amorphous SiOCN with 11% H (modelled as Si40O40N18C10H14), one NO molecule, at one cell's bottleneck, in a ring of 8 Si, 1 C, 2 N and 5 O atoms, centred 2.2 Å from the nearest atom of the undisturbed glass, closest contact O to H 2.24 Å / rev-vdW-DF2 on r2SCAN+rVV10 geometries (remark: not checked against measurements; the glass is a bond-switching model; the search can miss sites where the gas takes an electron or reacts; the top is approximate, as no saddle converged) / barrier to permeation (highest point of the easiest path through the glass, relative to the free gas) 0.12 eV / barrier to diffusion (highest point of the easiest path through the glass, relative to the lowest site) 0.43 eV
SiH/Ru(0001), surface cell area 1.02 nm² / rev-vdW-DF2 (remark: lies above a mixture of thinner and denser layers in rev-vdW-DF2) / work function (3.9 per nm²) 4.83 eV / mean Bader charge per adsorbate (3.9 per nm²) 0.46 e